1. CsAlSi [P63/mmc]: M05-2X calculated E_g 2.16 eV
2. AgSbAs2 [I-42d]: DFT (r2SCAN) calculated E_g 0.00 eV
3. ZrPtZnIn [Imm2]: HSEsol calculated E_g 0.00 eV
4. In5AlP4As2 [P3m1], +2.4% biaxial strain in the (0001) plane, other dimensions held: hybrid DFT (HSE06) calculated E_g 1.04 eV
5. Ni2GaGe [P63/mmc]: DFT (r2SCAN) calculated E_g 0.00 eV
6. CuGaBr4 [I-4], on the lattice of CuAlBr4: DFT (PBEsol) calculated E_g 1.77 eV
7. Lu2N [R-3m], on the lattice of Y2N: HISS calculated E_g 0.00 eV
8. FrScO2 [P63/mmc]: r2SCAN+D3(BJ)-ATM calculated E_g 2.85 eV
9. GaAlO2 [R-3m]: hybrid DFT (HSE06) (remark: doubtful) calculated E_g 0.90 eV
10. Ca2H2BrI [P4mm], on the lattice of Sr2H2BrI: HSEsol calculated E_g 3.89 eV
11. MgNi [P4/mmm]: hybrid DFT (HSE06) calculated E_g 0.00 eV
12. Au2GeO3 [Cc]: DFT-LDA calculated E_g 0.45 eV
13. GaAl2As3 [Imm2], at 2 GPa: SCAN calculated E_g 1.68 eV
14. Sr2PtCuAs2 [P-6m2]: DFT (PBEsol) calculated E_g 0.00 eV
15. Sr2NiAu3Zn4 [Amm2]: AM05 calculated E_g 0.00 eV
16. Mg2HfGeSe6 [R3]: hybrid DFT (HSE06) calculated E_g 0.65 eV